DFT results

With r2SCAN on r2SCAN+rVV10 geometries, we obtain for a surface Si atom (bonded to H, 3 Co and 2 Si; level with the adsorbate-free surface's top heavy atom) beside reacted trisilylamine (split into H7NSi3 (on Co and Si), H (on Co) and H (on Co and Si)) on CoSi2(111) (bare, Si-Co-Si termination) (adsorbed at an areal density of 0.91/nm²) (remark: other products may be lower) an initial-state Bader charge of Si (no core hole) of 0.89 e and a Si Bader charge (core-hole state, incl. hole charge) of -0.19 e.
Calculations on a surface Si atom (bonded to 3 O, and to C of the adsorbate; 1.2 Å below the adsorbate-free surface's top heavy atom) beside reacted 3-hexyne (inserted into a surface Si-O bond) on dried a-SiO2 with strained, exposed Si atoms and 1.4 free OH groups per nm² (adsorbed at an areal density of 0.69/nm²) with r2SCAN on r2SCAN+rVV10 geometries (remark: one small patch, and a learned potential made the glass; the surface is metastable, as it has a lower form; other products may be lower) yield an initial-state Bader charge of Si (no core hole) of 3.11 e and a Si Bader charge (core-hole state, incl. hole charge) of 2.94 e.
Calculations on a surface Si atom (bonded to 3 Si, and to N of the adsorbate; 0.4 Å below the adsorbate-free surface's top heavy atom; one of 2 alike) beside intact adsorbed N2O on bare Si(100), with buckled dimers (p(2×2)) (coverage 0.85 per nm²) with r2SCAN on r2SCAN+rVV10 geometries (remark: at best metastable, as a reacted form is lower) yield an initial-state Bader charge of Si (no core hole) of 0.78 e and a Si Bader charge (core-hole state, incl. hole charge) of -0.45 e.
Calculations on O on the N site complexed with a substitutional F impurity at the O site in sinoite (disilicon dinitride oxide) (charge -2, atom: Si with 1 O at 1.76 Å, 1 F at 1.81 Å, 2 N at 1.94 to 1.97 Å and 2 Si at 2.38 to 2.40 Å, 1.2 Å from the defect) with DFT (r2SCAN) yield a ground-state partial charge on silicon from Bader analysis of 2.70 e and a Bader charge difference Δq of Si (defective minus pristine crystal) of -0.43 e.